Calculated properties

compound & space group & case & theory & remark & result \\
\hline
gas-phase ligand-exchange reaction Sn(C2H5)2(CH3)2 + Zn(C2H5)2 → Sn(C2H5)3(CH3) + Zn(C2H5)(CH3) & - & - & r2SCAN-D4//ωB97X-D3(BJ) & not checked against measurements & activation enthalpy at 298 K (from separated reactants, singlet path) 109.0 kJ/mol \\
atomic N on Al3Ti(110), Al termination, precovered by 10.7 N per nm² & - & 1.4 nm² cell & optB88-vdW//rev-vdW-DF2 & the same calculation in rev-vdW-DF2 missed its lab check on clean surfaces; the surface itself rearranges & formation energy (against NH3(g) and H2(g)) -1.63 eV; change in adsorption energy from the clean surface (positive if weaker) -0.94 eV \\
gallium sesquioxide & #167 & corundum-type structure, in shear on (0001) along [1-100], other stresses relaxed & DFT (PBEsol) & not checked against measurements & engineering shear strain at the peak stress 21 % \\
slab of Pca2_1 Hf0.5Zr0.5O2(111) in contact on both sides with the (111) surface of short-circuited rhodium electrodes & - & 6 cation planes thick, ordered alloy, fcc Rh strained to fit the film, abrupt single-domain model, polarization counted from cubic fluorite, with 1 O added for each outermost cation at its top interface, polarized toward the top interface & LDA on r2SCAN+rVV10 geometries & not checked against measurements & out-of-plane electric field in the film (negative if it opposes the polarization) 4.5 MV/cm \\
amorphous Ga-Zn oxide (Ga:Zn = 1:2) & - & O atom (bonded to 1 Ga and 3 Zn; 3.41 Å from the defect) at an O vacancy holding two H (charge 0; as two H on metals; the missing O was bonded to 2 Ga and 1 Zn; nearest metals Zn at 1.7 Å, Ga at 2.3 Å, Ga at 2.3 Å, Zn at 3.4 Å and Ga at 3.4 Å) & LAK on r2SCAN geometries & such values missed their lab check; a learned potential made the glass & quadrupole coupling C_Q of ¹⁷O 1.91 MHz \\
gas-phase dissociation of rearranged Mn(SiH3)(CO)4⁺ into Mn(CO)4⁺ + SiH3 & - & - & ωB97M-V//ωB97X-D3(BJ) & not checked against measurements; far from the other functionals; a ground state's spin is unsure & dissociation energy at 0 K 1.64 eV \\
zinc-blende ZnS & - & Ru-for-Zn substitution & DD-RSH-CAM & - & distance from the Ru atom to its nearest neighbour, S (charge +2) 2.23 Å; displacement of the Ru atom from the lattice site (charge +2) 0.05 Å; distance from the Ru atom to its nearest neighbour, S (charge +1) 2.27 Å; displacement of the Ru atom from the lattice site (charge +1) 0.12 Å; distance from the Ru atom to its nearest neighbour, S (charge 0) 2.41 Å; displacement of the Ru atom from the lattice site (charge 0) 0.02 Å \\
bare InAs(110) & - & Si atom (in SiH3; bonded to 3 H, and to As of the surface) of the adsorbed product of the step SiH3(NiPr2) → SiH3* + NiPr2*, coverage 0.64 per nm² & r2SCAN ΔSCF on r2SCAN+rVV10 geometries & its lab check passed, but had no case like this; the product may have lower forms & core-level Si 2p3/2 binding energy (from the vacuum level of the adsorbate-free surface, calibrated to one measured line) 105.26 eV \\
α-quartz silicon(IV) oxide & #154 & Ge–O defect pair (Ge(Si)–O(i)), in its lowest form at each charge & DFT (r2SCAN) & the supercell may bias an open shell's anisotropy; not checked against measurements & slope of the formation energy with tensile biaxial strain in the (001) plane (charge -1, Fermi level at the valence band top) -51 meV/%; slope of the formation energy with tensile strain under uniaxial stress along [100] (charge -1, Fermi level at the valence band top, minimum over orientations) -30 meV/%; slope of the formation energy with tensile strain under uniaxial stress along [100] (charge -1, Fermi level at the valence band top, maximum over orientations) -4 meV/% \\
solid Cr(C11H10)(CO)3 (C11H10 has SMILES C1=CC2CC1c1ccccc12) & - & molecular crystal, space group Pna21, 4 formula units per primitive cell & r2SCAN+rVV10//rev-vdW-DF2 & the same calculation in rev-vdW-DF2 missed its lab check on differences between like compounds & static sublimation energy (no vibrations) 122.6 kJ/mol; sublimation enthalpy at 298 K 116.6 kJ/mol \\
monoclinic hafnium(IV) oxide & #14 & Si–Si defect pair (Si(Hf)–Si(Hf)), charge +1, spin 1/2, about C1 symmetry, nucleus: O with 3 Hf at 2.07 to 2.17 Å and 1 O at 2.13 Å, 2.13 Å from the atom with the most spin & r2SCAN on HSE06 geometries & - & quadrupole coupling eQVzz/h of ¹⁷O -5.89 MHz; net spin on the atom (in its Voronoi cell) 0.437 electrons \\
diffusion of the interstitial C along the coincidence interface of Al-terminated θ-CuAl2(001) with N-terminated WC-type TaN(0001) & - & matched at 3:15 surface cells, rotated by 15°, TaN strained by 0.1% and -3.7% & DFT (r2SCAN) & this method missed its lab check; an idealized interface; metastable, as the host can rebuild around the defect & segregation energy from the same defect in bulk CuAl2 (negative if bound) -0.53 eV \\